Calculations on monoclinic MoP3O9 (space group Cc, No. 9) with HSE06 yield a theoretical VBM–CBM gap of 4.13 eV.

Calculations on tetragonal ZrPd6Te (space group P4/mmm, No. 123) with r2SCAN yield an electronic density of states at the Fermi level N(EF) of 0.52 per eV per atom.